When Mn on Ga's site in GaAl7N8 (space group Cm) (an ordered alloy) is calculated with HSE, the distance from the Mn atom to its nearest neighbour, N (charge -1) is 2.05 Å and the displacement of the Mn atom from the lattice site (charge -1) is 0.00 Å. When a Mn atom occupying an Al lattice site (MnAl) in ScAl₇N₈ (space group #8) (ordered alloy, Wyckoff position 2a, coordinated by 4 N at an average distance of 1.91 Å) is calculated with r²SCAN, the distance from the Mn atom to its nearest neighbour, N (charge +2) is 1.78 Å, the displacement of the Mn atom from the lattice site (charge +2) is 0.02 Å, the distance from the Mn atom to its nearest neighbour, N (charge +1) is 1.86 Å, the displacement of the Mn atom from the lattice site (charge +1) is 0.07 Å, the distance from the Mn atom to its nearest neighbour, N (charge 0) is 1.97 Å and the displacement of the Mn atom from the lattice site (charge 0) is 0.07 Å. When interstitial Mn in Si2CN4 (space group Aea2) is calculated with r²SCAN, the distance from the Mn atom to its nearest neighbour, N (charge +2) is 2.16 Å, the distance from the Mn atom to its nearest neighbour, N (charge +1) is 2.05 Å, the distance from the Mn atom to its nearest neighbour, C (charge 0) is 2.03 Å, the distance from the Mn atom to its nearest neighbour, C (charge -1) is 1.96 Å and the distance from the Mn atom to its nearest neighbour, C (charge -2) is 1.94 Å.